- amorphous ternary oxide containing indium and zinc in a mole ratio of 2 to 1, H atom (neighbours In at 1.99 Å (which has 5 O), In at 2.06 Å (5 O); nearest O at 2.58 and 2.63 Å) at interstitial H (charge -1; as H on metal; nearest metals In at 2.0 Å, In at 2.1 Å, In at 2.8 Å, In at 3.0 Å and Zn at 3.0 Å): LAK on r2SCAN geometries (remark: such values missed their lab check, which had only other elements; a learned potential made the glass; usually not the lowest form at this charge; includes a lasting rearrangement of the glass) quadrupolar coupling C_Q(²H) 0.046 MHz, ηQ 0.08
- amorphous In-Ga-Zn oxide (In:Ga:Zn = 1:4:1), H atom (neighbours Ga at 1.66 Å (which has 4 O), Ga at 1.76 Å (4 O); nearest O at 2.27 and 2.28 Å) at interstitial H (charge -1; as H on metal; nearest metals Ga at 1.7 Å, Ga at 1.8 Å, Ga at 2.6 Å, Zn at 2.7 Å and In at 3.1 Å): HSE06 on r2SCAN geometries (remark: such values missed their lab check, which had only other elements; a learned potential made the glass; usually not the lowest form at this charge) quadrupolar coupling C_Q(²H) 0.097 MHz, ηQ 0.07